We ran ωB97X-D3(BJ) on the transition state for the gas-phase ligand-exchange reaction PtH(CH3)(CO)2 + BH3 → PtH2(CO)2 + BH2CH3 (singlet pathway) and found that its B-C distance (forming bond) is 2.20 Å and its B-C Mayer bond order (forming bond) is 0.32. We ran DD-PBE0 on HSE06 geometries on a platinum–zinc defect pair (Pt_Si–Zn_Si) in diamond cubic Si (charge -1, spin 1/2, about Cs symmetry, nucleus: Si with 1 Pt at 2.32 Å and 3 Si at 2.35 to 2.39 Å, 2.32 Å from the atom with the most spin, mean of 2 alike) (remark: sensitive to the k-mesh; rough, as it's sensitive to the k-mesh; the isotropic part lacks core polarization) and found that its isotropic ²⁹Si hyperfine coupling a is -21.1 MHz and its axial ²⁹Si hyperfine coupling b (A∥ = a + 2b) is -4.98 MHz. We ran PBE0-D3(BJ) on r2SCAN+rVV10 geometries on the reaction Sn-O + H2O → Sn-OH + H-O of one molecule with one Sn-O bond in SnO2 (amorphous) (for one 2.05 Å Sn–O bond chosen for its low-energy transition state, attacked Sn coordinated by 5 O, leaving O by 3 Sn, Sn–O–Sn angles 106° and 126° to that bond) (remark: a learned potential made the glass) and found that its calculated gap of the cell at Γ (before the molecule comes) is 3.08 eV and its calculated gap of the cell at Γ (with the molecule beside it, before it reacts) is 3.18 eV. When dissociation of adsorbed Ru(CH3C(O)CHC(CH2)O)(acetylacetonate)2 into adsorbed Ru(acetylacetonate)2 and adsorbed CH3C(O)CHC(CH2)O on the (10-11) surface of ruthenium (acac: acetylacetonate) is calculated with RPBE//rev-vdW-DF2 (remark: close to its periodic image, so may depend on the cell's size), the activation barrier from the adsorbed reactant is 0.94 eV. We ran harmonic transition-state theory on RPBE//rev-vdW-DF2 on the surface step Al(CH3)2Cl2* + ZrCl3* → Zr(CH3)Cl3* + Al(CH3)Cl2* at the Al-terminated (110) facet of D0_23-type ZrAl3 (remark: the saddle is only one stage's, and another may be higher; DFT didn't follow the whole path) and found that its log10 of the forward rate constant in s⁻¹ (200 °C, per site at unit coverages) is 3.6, its log10 of the forward rate constant in s⁻¹ (300 °C, per site at unit coverages) is 5.1, its log10 of the forward rate constant in s⁻¹ (400 °C, per site at unit coverages) is 6.1 and its log10 of the backward rate constant in s⁻¹ (300 °C, per site at unit coverages) is 1.6. When the reaction Ni(PF3)4* → Ni(PF3)3* + PF3* on Ni/Si-terminated NiSi(111) precovered with 2.6 N(CH3)2 per nm² (1.54 nm² cell) is calculated with harmonic transition-state theory on optB88-vdW//rev-vdW-DF2 (remark: the same calculation in rev-vdW-DF2 missed its lab check on clean surfaces' barriers; no saddle was found on the path; may be too fast, as any rise to the separated fragments isn't counted), the log10 of the forward rate constant in s⁻¹ (200 °C) is 4.1, the log10 of the forward rate constant in s⁻¹ (300 °C) is 6.0, the log10 of the forward rate constant in s⁻¹ (400 °C) is 7.3 and the log10 of the reaction probability per collision from the gas (300 °C, if the layer doesn't block it) is -4.8. We ran HSE06 on r2SCAN geometries on an O atom (bonded to 3 In and 1 Ga; 3.96 Å from the defect) at an O vacancy holding one H (charge -1; as H on metal; the missing O was bonded to 2 In and 2 Zn; nearest metals Zn at 1.9 Å, In at 2.2 Å, In at 2.3 Å, Zn at 2.3 Å and Zn at 3.0 Å) in amorphous mixed oxide of indium, gallium and zinc in the atomic proportions 3:1:1 (remark: such values missed their lab check; a learned potential made the glass; it may ionize in a larger cell; metals trap two of the electrons, and in HSE06 such forms are almost never as stable as charge +1) and found that its quadrupole coupling C_Q of ¹⁷O is 3.44 MHz. When W on C's site in C (Fd-3m) (net spin 0 μB at charge +2 and 1 μB at charge +1) is calculated with HISS (remark: this method missed its lab check), the transition level above valence band (+2/+1) is 0.59 eV and the transition level below conduction band (+2/+1) is 5.43 eV. When the reaction O-H* + GaMe2Cl → O-GaMeCl* + CH4 (first ligand exchange) on hydroxylated β-Ga2O3(010), with 5.8 terminal OH and 5.8 bridging OH per nm² (1.37 nm² cell) is calculated with transition-state theory on rev-vdW-DF2//r2SCAN+rVV10 (remark: r2SCAN+rVV10 missed its lab check on barriers; a lower path may exist), the log10 of the rate constant of crossing the barrier in s⁻¹ (from the adsorbed state, 400 °C) is 3.9. When an O atom (bonded to 2 O) of intact adsorbed O3 on bare β-Si3N4(10-10) (coverage 0.76 per nm²) is calculated with r2SCAN ΔSCF on r2SCAN+rVV10 geometries (remark: not checked against measurements; a bond of the surface opens; less sure, as electrons probably drifted into a level that the hole pulls down), the core-level O 1s binding-energy shift (relative to O bonded to 2 O in gaseous O3) is -7.06 eV and the final-state (screening) part of the O 1s shift (relative to O bonded to 2 O in gaseous O3) is -3.10 eV. We ran DD-RSH-CAM on a nickel interstitial defect in monoclinic As2Te3 (remark: a lower state may be missing; spin-orbit coupling matters here, and is left out; a less sure level; may be too deep; less sure for a partly filled d or f shell; a charge may not be stable; this method missed its lab check) and found that its transition level below conduction band (+1/0) is 0.26 eV. When an O atom (bonded to 2 In and 1 Ga; 3.00 Å from the defect) at interstitial H (charge -1; as H on metal; nearest metals In at 1.7 Å, In at 2.1 Å, In at 2.9 Å, Ga at 3.0 Å and In at 3.6 Å) in amorphous In-Ga oxide (In:Ga = 3:1) is calculated with HSE06 on r2SCAN geometries (remark: such values missed their lab check; a learned potential made the glass; usually not the lowest form at this charge; includes a lasting rearrangement of the glass), the quadrupole coupling C_Q of ¹⁷O is 5.13 MHz. When an O vacancy plus H close to the interface between amorphous Al2O3 and a MoS2 monolayer (1.5 Å from interface 1 on the amorphous Al2O3 side) is calculated with HSE06+D3(BJ) (remark: one site in one model; shallow levels aren't counted; the passivant doesn't stay bonded at the defect; includes a wider rearrangement of the stack; its depth differs with its charge), the stable charge with the Fermi level at the VBM of monolayer MoS2 is 3 e and the stable charge with the Fermi level at the CBM of monolayer MoS2 is 1 e. When the reaction CH3OH* → CH3* + OH* on Ir(211) precovered with 1.6 (EtCp) per nm² (1.82 nm² cell) is calculated with harmonic transition-state theory on r2SCAN+rVV10//rev-vdW-DF2 (remark: the same calculation in rev-vdW-DF2 missed its lab check on clean surfaces' barriers), the log10 of the forward rate constant in s⁻¹ (200 °C) is -2.4, the log10 of the forward rate constant in s⁻¹ (300 °C) is 0.3, the log10 of the forward rate constant in s⁻¹ (400 °C) is 2.1, the log10 of the backward rate constant in s⁻¹ (300 °C, per site at unit coverages) is -12.1 and the log10 of the reaction probability per collision from the gas (300 °C, if the layer doesn't block it) is -8.2. When the gas-phase dissociation Pt(OH)(hfac) → Pt(OH) + hfac (hfac: hexafluoroacetylacetonato) is calculated with PBE0-D3(BJ)//ωB97X-D3(BJ) (remark: not checked against measurements), the bond dissociation energy at 0 K is 3.59 eV. When a Zn atom (with a share of the trapped electrons; neighbours O at 1.94 and 1.98 Å; nearest metal Ga at 2.43 Å; 1.22 Å from the defect) at an O vacancy with one H 3.9 Å away (charge -1; as H on metal; the missing O was bonded to 2 Ga and 1 Zn; the metals nearest to the vacant site are Zn at 1.2 Å, Ga at 1.8 Å, Ga at 2.2 Å, Zn at 3.1 Å and Zn at 3.6 Å) in amorphous mixed oxide of indium, gallium and zinc in the atomic proportions 1:3:2 is calculated with r²SCAN (remark: not checked against measurements; a learned potential made the glass; metals trap two of the electrons, and in HSE06 such forms are almost never as stable as charge +1; includes a lasting rearrangement of the glass; without the cell's charged background, about 0.2 eV higher per unit of positive charge; with the core hole its sign may differ), the initial-state Zn 1s binding-energy shift (relative to its element's mean in the defect-free film) is 0.94 eV and the initial-state Zn 1s binding-energy shift (relative to the same atom without the defect) is 1.02 eV.